Simulation summary

Within DFT (r2SCAN), Sr2ZnPN (P21/m) is found to have an upper limit of the phonon spectrum of 638 cm⁻¹, a maximum ωLO(Γ) of 638 cm⁻¹, a centroid of the phonon DOS of 206 cm⁻¹, an equivalent Debye temperature for the first phonon frequency moment of 396 K, a width of the largest phonon bandgap of 185 cm⁻¹ and a zero-point energy correction of 38.4 meV/atom.